First-principles data

bare Cu(100) surface, ordered monolayer of the amine C4H11N (R-NH2 → RNH2*, R = butyl), grafting density 5.26 molecules/nm², 2 per simulation cell by optB88-vdW on rev-vdW-DF2 geometries (remark: not checked against measurements; noisy by about 0.05 eV) -> work function Φ of the uncoated substrate 4.83 eV